monoclinic Fr$_{6}$H$_{2}$BrF$_{3}$ (space group Cm) was studied in HSE06, where its mean atomic volume equals 35.5 Å^3/atom.

Within DSH, tantalum-site scandium (site 1 of 2) in hexagonal strontium tantalum oxide (SrTa$_{4}$O$_{11}$) (space group P6$_{3}$22) (1-in-8 replacement) is found to have a calculated largest E$_{g}$ near the Fermi energy of 4.410 eV, a calculated energy of the lowest unoccupied state relative to the highest occupied state of 1.482 eV, a net spin magnetization integrated over the cell of 2 Bohr magnetons and a maximum spin magnetic moment on a single atom of 0.602 Bohr magnetons.